According to optB88-vdW//rev-vdW-DF2, bond scission in MoBr3* yielding MoBr2* + Br* on hexagonal MoSi2(10-11) terminated by Si atoms (remark: this method puts whole depositions too far uphill; the surface itself rearranges) has an energy of reaction with all species adsorbed separately of -0.42 eV.